DFT results

## reaction Ru(hfac)2(CO)2* → Ru(hfac)(CO)2* + hfac* on Ru(0001) precovered with 0.6 hfac per nm², 1.59 nm² cell, hfac: hexafluoroacetylacetonate
r2SCAN+rVV10//rev-vdW-DF2 results
remark: the same calculation in rev-vdW-DF2 missed its lab check on clean surfaces' barriers; any barrier to entering the layer is left out; DFT didn't follow the whole path
transition-state level on the energy profile, with the gas-phase reactant as zero: -3.11 eV